At the PBEsol on r2SCAN+rVV10 geometries level, CaTiO$_3$ (perovskite, 8 f.u. cell, 4 La in place of Ca, 4 Sc in place of Ti) (one SQS supercell relaxed to zero stress, P1 symmetry, pseudocubic a ≤ b ≤ c) (remark: not checked against measurements) shows a mean Born effective charge Z*$_{aa}$ of Ca of 2.49 e, an average Born dynamical charge of Ca along b of 2.55 e, an average c-axis Born charge of calcium of 2.55 e, a mean Born effective charge Z*$_{aa}$ of La of 4.01 e, an average Born dynamical charge of La along b of 4.27 e and an average c-axis Born charge of lanthanum of 4.18 e.